| compound | space group | case | theory | minimum Ge–Ge nearest-neighbor distance [angstrom] | minimum Ge–W nearest-neighbor distance [angstrom] | minimum Ge–Si nearest-neighbor distance [angstrom] | minimum W–W nearest-neighbor distance [angstrom] | minimum W–Si nearest-neighbor distance [angstrom] | minimum Si–Si nearest-neighbor distance [angstrom] |
|---|---|---|---|---|---|---|---|---|---|
| tungsten silicide WSi2 | I4/mmm | germanium atoms randomly occupying silicon lattice sites, 5.8 per 100 lattice sites, or 9% of the Si sites | PBEsol | 2.64 | 2.59 | 2.60 | 3.18 | 2.56 | 2.56 |